Calculated properties

Task: estimate the r2SCAN with HSE06 band edges result for Ge on B's site in Ag3BO3 (R-3c) (in equilibrium with the phases into which the crystal would decompose).
Answer: defect formation energy E^f for a mid-gap Fermi level 2.64 eV

Task: estimate the r2SCAN+rVV10 with HSE06 band edges result for an oxygen substitutional on arsenic in monoclinic K3Al2As3 (P21/m, monoclinic) (site 2e, (x, y, z) = (0.67, 0.25, 0.26), μ limit with the lowest defect E_form) (remark: further charges may be stable).
Answer: defect formation energy E^f for a mid-gap Fermi level 0.92 eV

Task: estimate the r2SCAN with HSE06 band edges result for a fluorine substitutional on sulfur in perovskite calcium zirconium sulfide (Wyckoff 4c, x = 0.46, y = 0.25, z = 0.63, in the chemical potential limit that most favors the defect).
Answer: defect formation energy E^f for a mid-gap Fermi level 0.23 eV

Task: estimate the r2SCAN with HSE06 band edges result for a silicon substitutional on antimony in double perovskite Ba2InSbO6 (growth conditions giving the lowest defect formation energy) (remark: further charges may be stable).
Answer: defect formation energy E^f for a mid-gap Fermi level 3.42 eV